Calculations on a-(SnO2)0.515(In2O3)0.17(ZnO)0.199(WO3)0.117 with r2SCAN+rVV10 (remark: a learned potential made the glass; this method failed its lab check; its conductivities tend to be low) yield a Allen-Feldman thermal conductivity (600 K) of 0.844 W/(m K).
Calculations on amorphous Sn59Al25Ga16 oxide with r2SCAN+rVV10 (remark: a learned potential made the glass; this method failed its lab check; its conductivities tend to be low) yield a Allen-Feldman thermal conductivity (600 K) of 1.00 W/(m K).
With r2SCAN+rVV10, we obtain for a-Ge45Te55 (at.%) (remark: a learned potential made the glass; this method failed its lab check; its conductivities tend to be low) a Allen-Feldman thermal conductivity (100 K) of 0.159 W/(m K), a Allen-Feldman thermal conductivity (150 K) of 0.166 W/(m K), a Allen-Feldman thermal conductivity (200 K) of 0.169 W/(m K), a Allen-Feldman thermal conductivity (250 K) of 0.170 W/(m K), a Allen-Feldman thermal conductivity (400 K) of 0.171 W/(m K) and a Allen-Feldman thermal conductivity (500 K) of 0.172 W/(m K).
Calculations on a-HfO2–La2O3 (91.9 mol% HfO2, 8.1 mol% La2O3) with r2SCAN+rVV10 (remark: a learned potential made the glass; this method failed its lab check; its conductivities tend to be low) yield a Allen-Feldman thermal conductivity (100 K) of 0.419 W/(m K), a Allen-Feldman thermal conductivity (150 K) of 0.571 W/(m K), a Allen-Feldman thermal conductivity (200 K) of 0.685 W/(m K), a Allen-Feldman thermal conductivity (250 K) of 0.768 W/(m K), a Allen-Feldman thermal conductivity (400 K) of 0.900 W/(m K) and a Allen-Feldman thermal conductivity (500 K) of 0.940 W/(m K).
Calculations on a-Si0.91Mg0.09O0.59N0.88 with r2SCAN+rVV10 (remark: a learned potential made the glass; this method failed its lab check; its conductivities tend to be low) yield a Allen-Feldman thermal conductivity (600 K) of 1.50 W/(m K).
Calculations on a-Ge44Si22Se34 (at.%) with r2SCAN+rVV10 (remark: a learned potential made the glass; this method failed its lab check; its conductivities tend to be low) yield a Allen-Feldman thermal conductivity (100 K) of 0.212 W/(m K), a Allen-Feldman thermal conductivity (150 K) of 0.233 W/(m K), a Allen-Feldman thermal conductivity (200 K) of 0.243 W/(m K), a Allen-Feldman thermal conductivity (250 K) of 0.248 W/(m K), a Allen-Feldman thermal conductivity (400 K) of 0.253 W/(m K) and a Allen-Feldman thermal conductivity (500 K) of 0.255 W/(m K).
With r2SCAN+rVV10, we obtain for a-(ZrO2)0.6(MgO)0.4 (remark: a learned potential made the glass; this method failed its lab check; its conductivities tend to be low) a Allen-Feldman thermal conductivity (600 K) of 1.29 W/(m K).
Calculations on a-ZnO–In2O3 (74.2 mol% ZnO, 25.8 mol% In2O3) with r2SCAN+rVV10 (remark: a learned potential made the glass; this method failed its lab check; its conductivities tend to be low) yield a Allen-Feldman thermal conductivity (100 K) of 0.458 W/(m K), a Allen-Feldman thermal conductivity (150 K) of 0.586 W/(m K), a Allen-Feldman thermal conductivity (200 K) of 0.673 W/(m K), a Allen-Feldman thermal conductivity (250 K) of 0.731 W/(m K), a Allen-Feldman thermal conductivity (400 K) of 0.816 W/(m K) and a Allen-Feldman thermal conductivity (500 K) of 0.841 W/(m K).
Calculations on a-As30Te30Ge20Sb20 with r2SCAN+rVV10 (remark: a learned potential made the glass; this method failed its lab check; its conductivities tend to be low) yield a Allen-Feldman thermal conductivity (600 K) of 0.147 W/(m K).
With r2SCAN+rVV10, we obtain for a-As15S85 (at.%) (remark: a learned potential made the glass; this method failed its lab check; its conductivities tend to be low) a Allen-Feldman thermal conductivity (100 K) of 0.136 W/(m K), a Allen-Feldman thermal conductivity (150 K) of 0.144 W/(m K), a Allen-Feldman thermal conductivity (200 K) of 0.148 W/(m K), a Allen-Feldman thermal conductivity (250 K) of 0.150 W/(m K), a Allen-Feldman thermal conductivity (400 K) of 0.152 W/(m K) and a Allen-Feldman thermal conductivity (500 K) of 0.153 W/(m K).
With r2SCAN+rVV10, we obtain for amorphous Si52Li23B16La9 oxide (remark: a learned potential made the glass; this method failed its lab check; its conductivities tend to be low) a Allen-Feldman thermal conductivity (100 K) of 0.378 W/(m K), a Allen-Feldman thermal conductivity (150 K) of 0.526 W/(m K), a Allen-Feldman thermal conductivity (200 K) of 0.631 W/(m K), a Allen-Feldman thermal conductivity (250 K) of 0.707 W/(m K), a Allen-Feldman thermal conductivity (400 K) of 0.841 W/(m K) and a Allen-Feldman thermal conductivity (500 K) of 0.890 W/(m K).
With r2SCAN+rVV10, we obtain for a-Ga20Ge16Se14S50 (at.%) (remark: a learned potential made the glass; this method failed its lab check; its conductivities tend to be low) a Allen-Feldman thermal conductivity (100 K) of 0.181 W/(m K), a Allen-Feldman thermal conductivity (150 K) of 0.201 W/(m K), a Allen-Feldman thermal conductivity (200 K) of 0.212 W/(m K), a Allen-Feldman thermal conductivity (250 K) of 0.218 W/(m K), a Allen-Feldman thermal conductivity (400 K) of 0.225 W/(m K) and a Allen-Feldman thermal conductivity (500 K) of 0.227 W/(m K).
With r2SCAN+rVV10, we obtain for a-Si0.79Al0.12Zr0.09O0.5N0.96 (remark: a learned potential made the glass; this method failed its lab check; its conductivities tend to be low) a Allen-Feldman thermal conductivity (100 K) of 0.443 W/(m K), a Allen-Feldman thermal conductivity (150 K) of 0.700 W/(m K), a Allen-Feldman thermal conductivity (200 K) of 0.897 W/(m K), a Allen-Feldman thermal conductivity (250 K) of 1.05 W/(m K), a Allen-Feldman thermal conductivity (400 K) of 1.31 W/(m K) and a Allen-Feldman thermal conductivity (500 K) of 1.40 W/(m K).
With r2SCAN+rVV10, we obtain for a-C18H28N6Si48 (ρ = 1.951 g/cm³) (remark: a learned potential made the glass; the alloy has partly unmixed; this method failed its lab check; its conductivities tend to be low) a Allen-Feldman thermal conductivity (100 K) of 0.283 W/(m K), a Allen-Feldman thermal conductivity (150 K) of 0.385 W/(m K), a Allen-Feldman thermal conductivity (200 K) of 0.449 W/(m K), a Allen-Feldman thermal conductivity (250 K) of 0.490 W/(m K), a Allen-Feldman thermal conductivity (400 K) of 0.551 W/(m K) and a Allen-Feldman thermal conductivity (500 K) of 0.569 W/(m K).
Calculations on a-As31Te17Se52 (at.%) with r2SCAN+rVV10 (remark: a learned potential made the glass; this method failed its lab check; its conductivities tend to be low) yield a Allen-Feldman thermal conductivity (100 K) of 0.130 W/(m K), a Allen-Feldman thermal conductivity (150 K) of 0.136 W/(m K), a Allen-Feldman thermal conductivity (200 K) of 0.139 W/(m K), a Allen-Feldman thermal conductivity (250 K) of 0.141 W/(m K), a Allen-Feldman thermal conductivity (400 K) of 0.142 W/(m K) and a Allen-Feldman thermal conductivity (500 K) of 0.143 W/(m K).
Calculations on a-As5P10Te50S35 (at.%) with r2SCAN+rVV10 (remark: a learned potential made the glass; this method failed its lab check; its conductivities tend to be low) yield a Allen-Feldman thermal conductivity (100 K) of 0.125 W/(m K), a Allen-Feldman thermal conductivity (150 K) of 0.131 W/(m K), a Allen-Feldman thermal conductivity (200 K) of 0.133 W/(m K), a Allen-Feldman thermal conductivity (250 K) of 0.134 W/(m K), a Allen-Feldman thermal conductivity (400 K) of 0.136 W/(m K) and a Allen-Feldman thermal conductivity (500 K) of 0.136 W/(m K).
Calculations on a-B38C62 (at.%, ρ = 3.042 g/cm³) with r2SCAN+rVV10 (remark: a learned potential made the glass; the glass is under strong stress; this method failed its lab check; its conductivities tend to be low) yield a Allen-Feldman thermal conductivity (100 K) of 0.459 W/(m K), a Allen-Feldman thermal conductivity (150 K) of 0.901 W/(m K), a Allen-Feldman thermal conductivity (200 K) of 1.35 W/(m K), a Allen-Feldman thermal conductivity (250 K) of 1.76 W/(m K), a Allen-Feldman thermal conductivity (400 K) of 2.59 W/(m K) and a Allen-Feldman thermal conductivity (500 K) of 2.91 W/(m K).
With r2SCAN+rVV10, we obtain for amorphous Ga52Si28W20 oxide (remark: a learned potential made the glass; the cells have voids; this method failed its lab check; its conductivities tend to be low) a Allen-Feldman thermal conductivity (100 K) of 0.321 W/(m K), a Allen-Feldman thermal conductivity (150 K) of 0.410 W/(m K), a Allen-Feldman thermal conductivity (200 K) of 0.467 W/(m K), a Allen-Feldman thermal conductivity (250 K) of 0.506 W/(m K), a Allen-Feldman thermal conductivity (400 K) of 0.576 W/(m K) and a Allen-Feldman thermal conductivity (500 K) of 0.600 W/(m K).
With r2SCAN+rVV10, we obtain for a-Si0.64Al0.36O0.64N0.79 (remark: a learned potential made the glass; this method failed its lab check; its conductivities tend to be low) a Allen-Feldman thermal conductivity (600 K) of 1.63 W/(m K).
With r2SCAN+rVV10, we obtain for a-Ge18Sb45Se6S31 (at.%) (remark: a learned potential made the glass; this method failed its lab check; its conductivities tend to be low) a Allen-Feldman thermal conductivity (600 K) of 0.160 W/(m K).
With r2SCAN+rVV10, we obtain for amorphous Nb61Zr39 oxide (remark: a learned potential made the glass; this method failed its lab check; its conductivities tend to be low) a Allen-Feldman thermal conductivity (600 K) of 1.03 W/(m K).
Calculations on a-Sb25Te21Se54 (at.%) with r2SCAN+rVV10 (remark: a learned potential made the glass; this method failed its lab check; its conductivities tend to be low) yield a Allen-Feldman thermal conductivity (100 K) of 0.156 W/(m K), a Allen-Feldman thermal conductivity (150 K) of 0.164 W/(m K), a Allen-Feldman thermal conductivity (200 K) of 0.167 W/(m K), a Allen-Feldman thermal conductivity (250 K) of 0.169 W/(m K), a Allen-Feldman thermal conductivity (400 K) of 0.171 W/(m K) and a Allen-Feldman thermal conductivity (500 K) of 0.171 W/(m K).
Calculations on amorphous Sb22Ge20Se58 with r2SCAN+rVV10 (remark: a learned potential made the glass; this method failed its lab check; its conductivities tend to be low) yield a Allen-Feldman thermal conductivity (600 K) of 0.161 W/(m K).
With r2SCAN+rVV10, we obtain for a-(Ta2O5)0.595(Nb2O5)0.162(ZrO2)0.198(La2O3)0.045 (remark: a learned potential made the glass; this method failed its lab check; its conductivities tend to be low) a Allen-Feldman thermal conductivity (100 K) of 0.366 W/(m K), a Allen-Feldman thermal conductivity (150 K) of 0.497 W/(m K), a Allen-Feldman thermal conductivity (200 K) of 0.593 W/(m K), a Allen-Feldman thermal conductivity (250 K) of 0.664 W/(m K), a Allen-Feldman thermal conductivity (400 K) of 0.786 W/(m K) and a Allen-Feldman thermal conductivity (500 K) of 0.826 W/(m K).
With r2SCAN+rVV10, we obtain for a-Hf0.9Al0.1O1.57N0.26 (remark: a learned potential made the glass; this method failed its lab check; its conductivities tend to be low) a Allen-Feldman thermal conductivity (600 K) of 0.959 W/(m K).
With r2SCAN+rVV10, we obtain for a-As27Te73 (at.%) (remark: a learned potential made the glass; this method failed its lab check; its conductivities tend to be low) a Allen-Feldman thermal conductivity (100 K) of 0.123 W/(m K), a Allen-Feldman thermal conductivity (150 K) of 0.127 W/(m K), a Allen-Feldman thermal conductivity (200 K) of 0.129 W/(m K), a Allen-Feldman thermal conductivity (250 K) of 0.130 W/(m K), a Allen-Feldman thermal conductivity (400 K) of 0.130 W/(m K) and a Allen-Feldman thermal conductivity (500 K) of 0.131 W/(m K).
Calculations on a-(ZrO2)0.514(La2O3)0.215(Al2O3)0.174(SiO2)0.097 with r2SCAN+rVV10 (remark: a learned potential made the glass; this method failed its lab check; its conductivities tend to be low) yield a Allen-Feldman thermal conductivity (100 K) of 0.416 W/(m K), a Allen-Feldman thermal conductivity (150 K) of 0.581 W/(m K), a Allen-Feldman thermal conductivity (200 K) of 0.700 W/(m K), a Allen-Feldman thermal conductivity (250 K) of 0.783 W/(m K), a Allen-Feldman thermal conductivity (400 K) of 0.913 W/(m K) and a Allen-Feldman thermal conductivity (500 K) of 0.953 W/(m K).
Calculations on a-(ZrO2)0.316(HfO2)0.305(La2O3)0.13(TiO2)0.249 with r2SCAN+rVV10 (remark: a learned potential made the glass; this method failed its lab check; its conductivities tend to be low) yield a Allen-Feldman thermal conductivity (600 K) of 1.00 W/(m K).
With r2SCAN+rVV10, we obtain for amorphous Ge26Se50Te24 (remark: a learned potential made the glass; this method failed its lab check; its conductivities tend to be low) a Allen-Feldman thermal conductivity (600 K) of 0.134 W/(m K).
With r2SCAN+rVV10, we obtain for a-Al0.56Hf0.29La0.15O1.34N0.2 (remark: a learned potential made the glass; this method failed its lab check; its conductivities tend to be low) a Allen-Feldman thermal conductivity (600 K) of 1.01 W/(m K).
With r2SCAN+rVV10, we obtain for amorphous As25Sb14Se61 (remark: a learned potential made the glass; this method failed its lab check; its conductivities tend to be low) a Allen-Feldman thermal conductivity (100 K) of 0.135 W/(m K), a Allen-Feldman thermal conductivity (150 K) of 0.143 W/(m K), a Allen-Feldman thermal conductivity (200 K) of 0.147 W/(m K), a Allen-Feldman thermal conductivity (250 K) of 0.149 W/(m K), a Allen-Feldman thermal conductivity (400 K) of 0.151 W/(m K) and a Allen-Feldman thermal conductivity (500 K) of 0.151 W/(m K).
Calculations on a-La0.5Zr0.5O1.07N0.46 with r2SCAN+rVV10 (remark: a learned potential made the glass; this method failed its lab check; its conductivities tend to be low) yield a Allen-Feldman thermal conductivity (100 K) of 0.411 W/(m K), a Allen-Feldman thermal conductivity (150 K) of 0.555 W/(m K), a Allen-Feldman thermal conductivity (200 K) of 0.654 W/(m K), a Allen-Feldman thermal conductivity (250 K) of 0.721 W/(m K), a Allen-Feldman thermal conductivity (400 K) of 0.822 W/(m K) and a Allen-Feldman thermal conductivity (500 K) of 0.851 W/(m K).